Computed values

formula	symmetry	method	band gap E_g neglecting spin-orbit coupling (r2SCAN) [eV]	experiment
double perovskite barium zinc tungstate	-	r²SCAN	3.43	-
Tl2Zr(BO3)2	R-3m	r²SCAN	4.02	-
digold trioxide (Au2O3)	Fdd2	r²SCAN	1.30	-
cobalt sulfoantimonide (CoSbS)	P213	r²SCAN	0.81	CoSbS (Pbca): band gap 0.69 eV (undoped, from high-temperature resistivity, Arrhenius fit of resistivity)